DFT results

CuPt-ordered In0.5Ga0.5Sb(11-20), 6.7 Å film by r2SCAN+D4 -> ionization potential 4.77 eV
AlGaPSb, (11-20) thin film, about 8 Å thick (on the ordered crystal's own axes), with Bi for the outermost Sb by PBE -> calculated smallest direct gap 1.068 eV
Ti4CN (Cmmm), (100) surface, 7.1 Å film by r2SCAN -> density of states within about 0.2 eV of the Fermi level 0.949 states/eV per atom
InN(11-20), 7.2 Å film by r2SCAN -> electron affinity 4.75 eV [lab value: InN (P63mc): electron affinity = 5.8 eV]
YLa5O9 (Cm, monoclinic), neutral missing O atom (site 4 of 9), 45-atom cell by PBE -> calculated widest gap near the Fermi level 3.173 eV, calculated gap between filled and empty levels 0.590 eV
PbSnSi4C5Ge (Cm, monoclinic) by r2SCAN -> volume 13.8 Å³ per atom
YLuSiGeO7 (P1) by SevenNet-l3i5 (machine-learned potential) -> shear modulus (Hill average) 54.03 GPa, Young's modulus (Hill average) 142.8 GPa, highest zone-centre vibration of the computed cell 969.6 cm⁻¹, energy of mixing from YLuGe2O7 and YLuSi2O7 in the C2 structure 5.647 meV/atom, Poisson's ratio (Hill average) 0.322, longitudinal speed of sound in a polycrystal 6.225 km/s
B2CTe, Sb substituting for Te in a sheet, 11.1% Sb by PBE (remark: doubtful) -> density of states within about 0.4 eV of the Fermi level 0.218 states/eV per atom